First-principles data

- Li$_4$PdCd (Cmcm): r2SCAN mean Bader basin volume (Li) 3.8 Å³, mean Bader basin volume (Pd) 40.2 Å³, mean Bader basin volume (Cd) 38.9 Å³
- Cu15Ge4 (I-43d): r2SCAN mean Bader basin volume (Cu) 11.7 Å³, mean Bader basin volume (Ge) 14.6 Å³
- ScPSe$_2$S$_2$ (P$\bar{1}$): r²SCAN+rVV10 mean Bader basin volume (Sc) 10.8 Å³, mean Bader basin volume (P) 12.1 Å³, mean Bader basin volume (Se) 31.2 Å³, mean Bader basin volume (S) 29.4 Å³
- KScSe$_2$ (R$\bar{3}$m): r²SCAN+rVV10 mean Bader basin volume (K) 20.7 Å³, mean Bader basin volume (Sc) 10.9 Å³, mean Bader basin volume (Se) 35.6 Å³
- La$_4$IrPS$_2$ (P2/m): r²SCAN+rVV10 mean Bader basin volume (La) 22.1 Å³, mean Bader basin volume (Ir) 32.8 Å³, mean Bader basin volume (P) 31.2 Å³, mean Bader basin volume (S) 29.6 Å³
- Ca$_2$TeS (R$\bar{3}$m): r²SCAN+rVV10 mean Bader basin volume (Ca) 14.0 Å³, mean Bader basin volume (Te) 45.2 Å³, mean Bader basin volume (S) 35.3 Å³
- TaVFe$_2$Sb$_2$ (Pm): r2SCAN mean Bader basin volume (Ta) 15.4 Å³, mean Bader basin volume (V) 11.7 Å³, mean Bader basin volume (Fe) 14.2 Å³, mean Bader basin volume (Sb) 22.5 Å³
- Tb$_2$Mg$_3$Ni$_2$ (Cmmm): r2SCAN mean Bader basin volume (Tb) 19.1 Å³, mean Bader basin volume (Mg) 22.2 Å³, mean Bader basin volume (Ni) 22.6 Å³
- Cs3CuCd2Cl9 (C2/m): r²SCAN+U+rVV10 mean Bader basin volume (Cs) 35.2 Å³, mean Bader basin volume (Cu) 10.8 Å³, mean Bader basin volume (Cd) 15.5 Å³, mean Bader basin volume (Cl) 28.7 Å³
- CaGa$_2$Bi$_2$ (R$\bar{3}$m): r²SCAN+rVV10 mean Bader basin volume (Ca) 15.9 Å³, mean Bader basin volume (Ga) 22.5 Å³, mean Bader basin volume (Bi) 43.2 Å³
- Ag$_5$Ga$_2$Sn (Immm): r2SCAN mean Bader basin volume (Ag) 18.2 Å³, mean Bader basin volume (Ga) 16.1 Å³, mean Bader basin volume (Sn) 23.1 Å³
- Ca$_2$Pd$_2$Si (Fdd2): r2SCAN mean Bader basin volume (Ca) 14.5 Å³, mean Bader basin volume (Pd) 26.5 Å³, mean Bader basin volume (Si) 23.1 Å³
- CoPt (Cmcm): r2SCAN mean Bader basin volume (Co) 9.9 Å³, mean Bader basin volume (Pt) 16.7 Å³
- V$_2$ICl$_5$ (P1): r²SCAN+U+rVV10 mean Bader basin volume (V) 9.5 Å³, mean Bader basin volume (I) 42.9 Å³, mean Bader basin volume (Cl) 29.9 Å³
- Ca$_4$Pd (I4$_1$/amd): r2SCAN mean Bader basin volume (Ca) 25.5 Å³, mean Bader basin volume (Pd) 62.4 Å³
- HfCoB4 (Pbam): r2SCAN mean Bader basin volume (Hf) 11.1 Å³, mean Bader basin volume (Co) 9.1 Å³, mean Bader basin volume (B) 7.8 Å³
- Sr2AgZn3 (Fmmm): r2SCAN mean Bader basin volume (Sr) 20.9 Å³, mean Bader basin volume (Ag) 31.4 Å³, mean Bader basin volume (Zn) 26.8 Å³
- V$_3$ZnN (Cmcm): r2SCAN mean Bader basin volume (V) 11.0 Å³, mean Bader basin volume (Zn) 16.2 Å³, mean Bader basin volume (N) 9.6 Å³
- La$_{13}$Al$_2$ (P$\bar{1}$): r2SCAN mean Bader basin volume (La) 34.3 Å³, mean Bader basin volume (Al) 36.1 Å³
- HfZrNi (Fmmm): r2SCAN mean Bader basin volume (Hf) 18.3 Å³, mean Bader basin volume (Zr) 17.8 Å³, mean Bader basin volume (Ni) 17.9 Å³
- LaNiCu$_2$ (R3m): r2SCAN mean Bader basin volume (La) 23.1 Å³, mean Bader basin volume (Ni) 16.4 Å³, mean Bader basin volume (Cu) 16.1 Å³
- Ca$_3$RuN$_3$ (P6$_3$/m): r2SCAN mean Bader basin volume (Ca) 13.4 Å³, mean Bader basin volume (Ru) 20.4 Å³, mean Bader basin volume (N) 18.2 Å³
- Nb$_3$V$_2$W$_2$ (C2/m): r2SCAN mean Bader basin volume (Nb) 16.4 Å³, mean Bader basin volume (V) 12.3 Å³, mean Bader basin volume (W) 19.3 Å³
- RbNbSe3 (Cmc21): r²SCAN+rVV10 mean Bader basin volume (Rb) 27.4 Å³, mean Bader basin volume (Nb) 13.5 Å³, mean Bader basin volume (Se) 33.6 Å³
- Pt$_3$Ga$_5$Ge (C2/c): r2SCAN mean Bader basin volume (Pt) 23.5 Å³, mean Bader basin volume (Ga) 14.2 Å³, mean Bader basin volume (Ge) 16.2 Å³
- Ca4AgN (Cmcm): r²SCAN+rVV10 mean Bader basin volume (Ca) 18.1 Å³, mean Bader basin volume (Ag) 64.7 Å³, mean Bader basin volume (N) 20.7 Å³
- Cu$_5$CdBr$_{12}$ (C2/m): r²SCAN+U+rVV10 mean Bader basin volume (Cu) 12.2 Å³, mean Bader basin volume (Cd) 16.7 Å³, mean Bader basin volume (Br) 31.8 Å³
- BaAu$_3$Sn (P4/nmm): r2SCAN mean Bader basin volume (Ba) 27.0 Å³, mean Bader basin volume (Au) 26.6 Å³, mean Bader basin volume (Sn) 22.0 Å³
- Ca$_{12}$MgPd$_5$ (Immm): r2SCAN mean Bader basin volume (Ca) 19.3 Å³, mean Bader basin volume (Mg) 77.0 Å³, mean Bader basin volume (Pd) 44.7 Å³
- Ba4PbBr10 (Immm): r²SCAN+rVV10 mean Bader basin volume (Ba) 27.5 Å³, mean Bader basin volume (Pb) 25.6 Å³, mean Bader basin volume (Br) 38.9 Å³
- La$_6$PtSe$_2$S$_3$ (C2/m): r²SCAN+rVV10 mean Bader basin volume (La) 22.7 Å³, mean Bader basin volume (Pt) 34.7 Å³, mean Bader basin volume (Se) 32.0 Å³, mean Bader basin volume (S) 28.5 Å³
- SnGe$_2$TeSe$_2$ (Cmc2$_1$): r²SCAN+rVV10 mean Bader basin volume (Sn) 23.8 Å³, mean Bader basin volume (Ge) 22.2 Å³, mean Bader basin volume (Te) 34.7 Å³, mean Bader basin volume (Se) 31.1 Å³